{"formula": "CaSe3TeY2", "sg": "Pm, monoclinic", "xc": "PW91", "remark": "doubtful: it includes the strain energy of another functional's geometry", "energy of mixing from CaY2Te4 and CaY2Se4 in the P2/m structure [meV/atom]": 7.138}